DFT results

| Crystal | Symmetry | System | Theory | Remark | Result |
|---|---|---|---|---|---|
| yttrium copper indium oxide YCu₂InO₄ | P-3m1, No. 164 | electron transport | HSE06+SOC | - | highest power factor normalised by the relaxation time at 300 K 3.9 ×10¹⁰ W/(m K² s); highest power factor normalised by the relaxation time at 600 K 9.3 ×10¹⁰ W/(m K² s); highest power factor normalised by the relaxation time at 900 K 14 ×10¹⁰ W/(m K² s) |
| SrMg2O3 | Immm | - | r2SCAN | - | gravimetric heat capacity at constant volume (298 K) 0.635 J/g·K |
| sodium lithium tungsten oxide Na₃LiWO₅ | P-1, No. 2 | - | r2SCAN | - | ΔH_f -2.23 eV atom⁻¹ |
| Bi₆HfO₈(PO₄)₂ | C2, No. 5 | electron transport | r2SCAN+SOC | - | thermoelectric power (TEP) at 900 K with doping of 1e+18 per cubic centimetre -636 uV/K; thermoelectric power (TEP) at 900 K with doping of 1e+19 per cubic centimetre -438 uV/K; thermoelectric power (TEP) at 900 K with doping of 1e+20 per cubic centimetre -241 uV/K; thermoelectric power (TEP) at 900 K with doping of 1e+21 per cubic centimetre -63 uV/K |
| aluminum vanadium chloride Al₂VCl₈ | C2/c, No. 15 | at 300 K | r2SCAN+U+rVV10 | - | median heat-carrier MFP 9.4 nm; median speed of heat-carrying phonons 1.8 km s⁻¹; median τ of heat-carrying phonons 4.8 ps |
| calcium cadmium phosphide CaCd₂P₂ | P-3m1, No. 164 | at 300 K | r2SCAN | - | frequency ω at which the normalized cumulative κ_L of 100 nm grains reaches 50% 56 1/cm; frequency ω at which the normalized cumulative κ_L of 100 nm grains reaches 90% 168 1/cm |
| SrRuSbO₆ | P312, No. 149 | at 600 K | r2SCAN | - | median heat-carrier speed in the most thermally conductive direction 2.2 km s⁻¹; τ_median of heat carriers along the axis of largest κ 5.3 ps |
| Hf₃SiO₈ | P-43m, No. 215 | - | r2SCAN | signs depend on the cell's orientation | e14 component of the piezoelectric stress tensor -1.57 C/m2 |